Calculations on the zinc-blende cadmium telluride (110) surface (space group No. 216) (11.7 Å thick film) with LDA (remark: doubtful: it includes the strain energy of another functional's geometry) yield a γ_surf of 0.34 J m⁻².
With PBEsol, we obtain for the Au2 Nb3 (001) surface (space group No. 139) (15.1 Å thick film) a γ_surf of 1.76 J m⁻².